Calculated properties

Within r2SCAN meta-GGA, PbSn2C [#122] is found to have an E_f of 0.65 eV per atom.
Within MACE-MPA-0 (machine-learned potential), PtMg2O4 [#55] is found to have an E_f of -1.90 eV per atom.
ZnCd4Se2Te3 [#44] was studied in AM05, where its E_f equals -0.42 eV per atom.
ZnMoTa2 [#123] was studied in PET-MAD-S 1.6 (machine-learned potential), where its E_f equals -0.11 eV per atom.
Cs2Ge2BrCl5 [#8] was studied in r2SCAN meta-GGA, where its E_f equals -1.44 eV per atom.
Within PET-OMat-S (machine-learned potential), Ru2LaSi2N [#139] is found to have an E_f of -0.93 eV per atom.
aluminium monoxycarbide [#122] was studied in rMS-RPBEl, where its E_f equals -1.21 eV per atom.
Within r2SCAN meta-GGA, TiScBa2O6 [#225] is found to have an E_f of -3.26 eV per atom.
MgY3N [Pm-3m] was studied in SCAN+rVV10, where its E_f equals -0.88 eV per atom.
Within WC, SnSiO4 [#13] (remark: doubtful: it includes the strain energy of another functional's geometry) is found to have an E_f of -2.10 eV per atom.
Ga2LaSi2 [#164] was studied in PET-OMat-S (machine-learned potential), where its E_f equals -0.37 eV per atom.
SrBa3AsSe2I [#6] was studied in r2SCAN meta-GGA, where its E_f equals -2.03 eV per atom.
K2LaAgI6 [P-3m1] was studied in r2SCAN meta-GGA, where its E_f equals -1.53 eV per atom.
Within DFT (PBEsol), La4GeP [#123] is found to have an E_f of -0.77 eV per atom.
Sn2SSeTe2 [#156] was studied in r2SCAN+rVV10, where its E_f equals -0.28 eV per atom.
LiK2I2Br [#71] was studied in DFT (PBEsol), where its E_f equals -1.58 eV per atom.
Pb5Se4Te [#12] was studied in vdW-DF3-opt1 (remark: doubtful: it includes the strain energy of another functional's geometry), where its E_f equals -0.53 eV per atom.
Pb3CdTe2S2 [Pmmm] was studied in HSE06 hybrid DFT, where its E_f equals -0.38 eV per atom.
Ir2CaC2 [#70] was studied in r2SCAN+SOC, where its E_f equals 0.06 eV per atom.
Zr6Ta3Ir2Rh [Cmmm] was studied in BEEF-vdW, where its E_f equals -0.41 eV per atom.
Within r2SCAN meta-GGA, LiZr5 [#123] is found to have an E_f of 0.11 eV per atom.
Within SevenNet-l3i5 (machine-learned potential), ZnMgRbBO3Br2 [#146] is found to have an E_f of -2.05 eV per atom.
Within SevenNet-l3i5 (machine-learned potential), FePt2Sb [I4/mmm] is found to have an E_f of -0.20 eV per atom.
strontium metavanadate [#12] was studied in r2SCAN meta-GGA, where its E_f equals -2.79 eV per atom.